Calculated properties

Within r2SCAN meta-GGA, Ti6Si2C (space group P-62m) is found to have a lowest principal resistivity ρ_min at 300 K (phonon scattering only) of 8.32 micro-ohm cm, a maximum-to-minimum directional resistivity ratio of 6.75, a ρph(77 K) from Ziman's formula with r2SCAN of 1.30 micro-ohm cm, a temperature coefficient of the phonon-limited resistivity at 300 K in r2SCAN of 0.428 % per K, a Drude mean free time of electrons at 300 K from the r2SCAN functional of 28.1 fs and a r2SCAN plasma frequency of 3.01 eV.
Within DFT (PBEsol), Co5Pt4 (space group Fm-3m) is found to have a lowest principal resistivity ρ_min at 300 K (phonon scattering only) of 12.42 micro-ohm cm, an average transport spin polarization P (phonon scattering only) of 91 %, a magnitude of the average transport spin polarization (electron–phonon scattering only) of 91 % and a largest phonon-limited transport spin polarisation along any direction of 91 %.